DFT results

Ag7Sn (Fm-3m), neutral Sn vacancy, 32-atom cell, Sn-rich by BEEF-vdW (remark: doubtful: it includes the strain energy of another functional's geometry) → formation energy 0.52 eV